Simulation summary

According to PBE, Al₂In₄As₅P (P1) has a harmonic average of the effective mass of holes over crystal directions of 0.075 m_0, a shear modulus (VRH average) of 30.71 GPa, an isotropic Young's modulus in the Voigt–Reuss–Hill (VRH) scheme of 77.95 GPa, a highest phonon frequency at q = 0 for the cell used in the calculation of 381.6 cm^-1, a mixing enthalpy with respect to Cm In₆As₅P and Cm Al₆As₅P of 6.076 meV atom⁻¹ and a Poisson's ratio (Hill) of 0.269.

At the PBE level, AgP₂BiSe₆ (P2₁) shows a harmonic average of the effective mass of holes over crystal directions of 2.368 m_0.